According to r²SCAN, the Pd$_4$BaGe$_4$(001) surface (I4/m) (thickness t = 7.2 Å) has a nearest-neighbor distance averaged over all atoms of 2.554 Å, a film thickness (nucleus to nucleus) of 5.183 Å and a smallest interatomic separation of 2.412 Å.
At the r²SCAN level, the rubidium hexafluorobismuthate(11-20) surface (R-3) (thickness t = 7.8 Å) shows a nearest-neighbor distance averaged over all atoms of 2.115 Å, a film thickness (nucleus to nucleus) of 7.040 Å and a smallest interatomic separation of 1.990 Å.
At the r²SCAN level, the Nb$_6$CP$_2$(110) surface (C2/m) (thickness t = 6.3 Å) shows a nearest-neighbor distance averaged over all atoms of 2.284 Å, a film thickness (nucleus to nucleus) of 5.363 Å and a smallest interatomic separation of 2.047 Å.
According to GGA-PBEsol, a (001) thin film of neodymium monotelluride (thickness ≈ 10 Å, La substituted for the outermost Nd) has a nearest-neighbor distance averaged over all atoms of 3.095 Å, an out-of-plane distance between the outermost atoms of 6.707 Å and a first-neighbor distance from a substitutional site to the film's host atoms of 3.019 Å.
According to r²SCAN, the AgCo$_4$Se$_8$(001) surface (F-43m) (thickness t = 5.0 Å) has a nearest-neighbor distance averaged over all atoms of 2.288 Å, a film thickness (nucleus to nucleus) of 2.933 Å and a smallest interatomic separation of 2.242 Å.
According to r²SCAN, the Sn$_2$In$_2$AuSb(11-20) surface (R-3m) (thickness t = 5.4 Å) has a nearest-neighbor distance averaged over all atoms of 2.841 Å, a film thickness (nucleus to nucleus) of 2.733 Å and a smallest interatomic separation of 2.727 Å.
According to HSE06, the ZnMgO$_2$(100) surface (Pmma) (thickness t = 10.6 Å) has a nearest-neighbor distance averaged over all atoms of 2.100 Å, a film thickness (nucleus to nucleus) of 8.546 Å and a smallest interatomic separation of 2.064 Å.
According to r²SCAN, the RuLaGe(100) surface (P4/nmm) (thickness t = 12.9 Å) has a nearest-neighbor distance averaged over all atoms of 2.616 Å, a film thickness (nucleus to nucleus) of 11.48 Å and a smallest interatomic separation of 2.466 Å.
At the r²SCAN level, the Ru$_2$CaC$_2$(100) surface (I4/mmm) (thickness t = 3.8 Å) shows a nearest-neighbor distance averaged over all atoms of 2.128 Å, a film thickness (nucleus to nucleus) of 2.113 Å and a smallest interatomic separation of 1.944 Å.
According to GGA-PBEsol, a (001) thin film of Sn$_6$Co$_4$Ca (~9 Å thick, indexed on the ordered crystal's axes, outermost Sn replaced by Ge) has a nearest-neighbor distance averaged over all atoms of 2.506 Å, an out-of-plane distance between the outermost atoms of 8.290 Å and a first-neighbor distance from a substitutional site to the film's host atoms of 2.357 Å.
According to r²SCAN, the (010) surface of MgTi5N6 (C2/m) (4.5 Å film) has a nearest-neighbor distance averaged over all atoms of 2.057 Å, a film thickness (nucleus to nucleus) of 2.998 Å and a smallest interatomic separation of 2.017 Å.
According to GGA-PBEsol, the (100) surface of Na2Fe2OSe2 (I4/mmm) (4.0 Å film) has a nearest-neighbor distance averaged over all atoms of 2.306 Å, a film thickness (nucleus to nucleus) of 2.420 Å and a smallest interatomic separation of 1.999 Å.
According to r²SCAN, the Ti$_2$NbC$_3$(10-10) surface (P-3m1) (thickness t = 8.0 Å) has a nearest-neighbor distance averaged over all atoms of 2.059 Å, a film thickness (nucleus to nucleus) of 6.845 Å and a smallest interatomic separation of 1.991 Å.
According to r²SCAN, the (110) surface of La2AgCu (P4/mmm) (7.9 Å film) has a nearest-neighbor distance averaged over all atoms of 3.087 Å, a film thickness (nucleus to nucleus) of 5.256 Å and a smallest interatomic separation of 2.934 Å.
At the GGA-PBEsol level, a (100) thin film of TaGeSb (~7 Å thick, indexed on the ordered crystal's axes, outermost Ta replaced by Zr) shows a nearest-neighbor distance averaged over all atoms of 2.733 Å, an out-of-plane distance between the outermost atoms of 5.613 Å and a first-neighbor distance from a substitutional site to the film's host atoms of 2.704 Å.
According to r²SCAN, the ZnPd$_6$Si(100) surface (I4/mmm) (thickness t = 10.1 Å) has a nearest-neighbor distance averaged over all atoms of 2.552 Å, a film thickness (nucleus to nucleus) of 8.831 Å and a smallest interatomic separation of 2.387 Å.